Computed values

In the lab, Cu2O (Pn-3m) shows a = 4.2 Å (cubic) and a density of 6 g/cm³ (cubic, 298 K). At the PBEsol level, Cu2O (Pn-3m, #224) shows a lattice parameter a of 4.225 angstrom, a density ρ of 6.303 g/cc, a mean NN distance of 1.829 angstrom and a minimum interatomic distance of 1.829 angstrom.
At the PBE level, phosphorus at the germanium position (P_{Ge}) (site 8 of 8) in SnSi7Ge8 (P1, #1) (1 in every 16 substituted) shows a lattice parameter a of 4.031 angstrom, a b lattice parameter of 6.912 angstrom, a c-axis lattice parameter of 13.80 angstrom, a mean distance between the dopant and its 4 nearest neighbours of 2.359 angstrom and a relative change in volume per atom of -0.815 %.
At the PBEsol level, Ga2AlBN4 (Pm, #6) shows a lattice parameter a of 4.271 angstrom, a b lattice parameter of 2.991 angstrom and a c-axis lattice parameter of 6.024 angstrom.
At the PBE level, germanium at the arsenic position (Ge_{As}) (7-fold site) in ZrAs2 (Pnma, #62) (6.25% Ge substitution) shows a lattice parameter a of 6.810 angstrom, a b lattice parameter of 3.717 angstrom, a c-axis lattice parameter of 9.159 angstrom, a mean distance between the dopant and its 7 nearest neighbours of 2.871 angstrom and a relative change in volume per atom of -0.213 %.
According to PBEsol, FeN (I-4m2, #119) (at a (001) biaxial strain of +2.4%) has a lattice parameter a of 3.032 angstrom and a c-axis lattice parameter of 4.046 angstrom.
At the PBE+D3(BJ) level, Br substituting for S in HfReS2Se2 (P-6m2) (1 in 8) shows a lattice parameter a of 3.444 angstrom, a c-axis lattice parameter of 12.22 angstrom, a mean distance between the dopant and its 3 nearest neighbours of 2.720 angstrom and a relative change in volume per atom of 1.753 %.
At the r2SCAN level, CdZnS2 (P-4m2, #115) shows a lattice parameter a of 3.956 angstrom and a c-axis lattice parameter of 5.705 angstrom.
According to PBEsol, LiBiCl6 (R-3, #148) has a lattice parameter a of 6.298 angstrom and a c-axis lattice parameter of 17.14 angstrom.
Experimentally, ZrCo2 (Fd-3m) has a = 6.951 Å (MgCu2 type (C15)). At the r2SCAN level, C15 ZrCo2 (Fd-3m) shows a lattice parameter a of 6.839 angstrom.
At the PBEsol level, bismuth at the sulfur position (Bi_{S}) in CdHgSSe (Pmm2, #25) (1 in every 8 substituted) shows a lattice parameter a of 4.295 angstrom, a b lattice parameter of 4.286 angstrom, a c-axis lattice parameter of 5.940 angstrom, a mean distance between the dopant and its 4 nearest neighbours of 2.803 angstrom and a relative change in volume per atom of 2.317 %.
At the r2SCAN level, nitrogen at the carbon position (N_{C}) in CaC2-II (1 in every 16 substituted) shows a lattice parameter a of 6.615 angstrom, a b lattice parameter of 4.164 angstrom, a c-axis lattice parameter of 7.166 angstrom, an average distance from the impurity site to its closest neighbour of 1.188 angstrom and a relative change in volume per atom of -1.966 %.
According to PBEsol, indium at the lead position (In_{Pb}) in MgAu2PbSn2 (R3m, #160) (1 in every 4 substituted) has a lattice parameter a of 4.622 angstrom, a c-axis lattice parameter of 23.29 angstrom, a mean distance between the dopant and its 10 nearest neighbours of 3.150 angstrom and a relative change in volume per atom of -1.403 %.
According to PBE, tungsten at the niobium position (W_{Nb}) in Li2TaNbO6 (R3, #146) (1 in every 4 substituted) has a lattice parameter a of 5.192 angstrom, a c-axis lattice parameter of 13.90 angstrom, a mean distance between the dopant and its 6 nearest neighbours of 1.961 angstrom and a relative change in volume per atom of -0.265 %.
According to PBEsol, a sheet of BiSb3Te6 has a lattice parameter a of 4.261 angstrom, a b lattice parameter of 7.392 angstrom and a distance between the outermost atomic planes of 7.409 angstrom.
At the PBEsol level, sulfur at the nitrogen position (S_{N}) (site 1 of 2) in Sc2GaN3 (Immm, #71) (1 in every 15 substituted) shows a lattice parameter a of 3.137 angstrom, a b lattice parameter of 4.543 angstrom, a c-axis lattice parameter of 9.344 angstrom, a mean distance between the dopant and its 6 nearest neighbours of 2.433 angstrom and a relative change in volume per atom of 3.901 %.
According to PBEsol, chlorine at the oxygen position (Cl_{O}) (next to 3 Al and 1 Ga) in monoclinic GaAlO3 (C2/m, #12) (5.56% Cl substitution) has a lattice parameter a of 12.45 angstrom, a b lattice parameter of 2.987 angstrom, a c-axis lattice parameter of 5.859 angstrom, a mean distance between the dopant and its 4 nearest neighbours of 2.430 angstrom and a relative change in volume per atom of 6.302 %.